Calculations on an O atom (bonded to 3 Ga at 1.85 to 1.90 Å) in non-crystalline InGaZnO4 (quenched sample no. 2, free of defects) with r²SCAN (remark: such values missed their lab check; a learned potential made the glass) yield a quadrupole coupling C_Q of ¹⁷O of 4.02 MHz and a field-gradient asymmetry η of 0.12.